When holes in the valence band of Y2GeO5 (C2/c) is calculated with HSE06 + spin-orbit coupling, the Seebeck coefficient at 300 K and a carrier concentration of 1e+18 cm⁻³ is 708 μV K⁻¹, the Seebeck coefficient at 300 K and a carrier concentration of 1e+19 cm⁻³ is 510 μV K⁻¹, the Seebeck coefficient at 300 K and a carrier concentration of 1e+20 cm⁻³ is 311 μV K⁻¹ and the Seebeck coefficient at 300 K and a carrier concentration of 1e+21 cm⁻³ is 109 μV K⁻¹.

When holes in the valence band of Si2Se (Cmcm) is calculated with r2SCAN + spin-orbit coupling (remark: The undoped crystal's own electrons and holes change the coefficient by 10 μV/K or more up to 10¹⁹ per cm³ at 300 K, up to 10²⁰ at 600 K and up to 10²⁰ at 900 K, and the second set's often at heavier doping and lower temperature too. Those values, of which some even have their sign reversed, hang on the gap, and on giving electrons and holes the same relaxation time. r2SCAN usually makes a gap too narrow. HSE06 gives these bands a gap of 0.50 eV), the Seebeck coefficient at 300 K and a carrier concentration of 1e+18 cm⁻³ is 13 μV K⁻¹, the Seebeck coefficient at 300 K and a carrier concentration of 1e+19 cm⁻³ is 162 μV K⁻¹ and the Seebeck coefficient at 300 K and a carrier concentration of 1e+20 cm⁻³ is 71 μV K⁻¹.